- BaSrIn [F-43m], (110) surface plane, t_film = 5.8 Å: HSE06 (remark: doubtful: it includes the strain energy of another functional's geometry) surface energy γ 0.39 J m⁻²
- Ca2MgRh2 [P4/mbm], (100) surface plane, t_film = 6.9 Å: SevenNet-0 (machine-learned potential) surface energy γ 0.67 J m⁻²
- ordered InP0.4As0.2Sb0.4 [Imm2], (100) surface plane, t_film = 8.7 Å: PET-OMat-S (machine-learned potential) surface energy γ 0.41 J m⁻²
- Ni4Zn [I4/m], (110) surface plane, t_film = 11.7 Å: MACE-MPA-0 (machine-learned potential) surface energy γ 2.74 J m⁻²